Simulation summary

When a (100) film of InSnBi (about 9 Å thick, with Tl for the outermost In) is calculated with HSE06 hybrid DFT, the electronic density of states near the Fermi level (within about 0.2 eV) is 0.474 states/eV per atom. We ran mBEEF on the (100) Hf3Al2 surface (P4_2/mnm) (15.0 Å thick) and found that its theoretical energy gap is 0.00 eV. When undoped Cu2O (Pn-3m) is measured, the band gap is 2.0 eV (0 K). When a Na-on-Cu substitution in cuprite (cuprous oxide) (sublattice concentration 1/16) is calculated with HSE06 hybrid DFT, the theoretical largest energy gap near the Fermi level is 2.003 eV and the theoretical energy gap between occupied and unoccupied states is 2.003 eV. We ran TM on MnSeF (P3m1) and found that its magnetic moment is 1.33 Bohr magnetons per atom. When a neutral N interstitial in SrRh2Ga2 (I4/mmm) (25-atom cell) is calculated with HSE06 hybrid DFT, the electronic density of states near the Fermi level (within about 0.4 eV) is 0.168 states/eV per atom. We ran vdW-DF2 on the neutral Ti vacancy in CrTiHfN3 (P3m1) (24-site supercell, all Δμ = 0 relative to the elemental phases) (remark: not the ground state; doubtful: it includes the strain energy of another functional's geometry) and found that its E_f is 1.85 eV. When the neutral Nb vacancy in Nb4AlB (P4/mcc) (periodic cell with 24 atoms) is calculated with DFT-LDA, the electronic density of states near the Fermi level (within about 0.4 eV) is 0.687 states/eV per atom. When Ti2TaNi (P4/mmm) is calculated with r2SCAN meta-GGA, the a is 2.926 angstrom, the c-axis lattice parameter is 7.253 angstrom, the volumetric mass density is 8.970 g/cc, the mean NN distance is 2.679 angstrom and the Ni–neighbour distance averaged over the 8 closest atoms is 2.602 angstrom.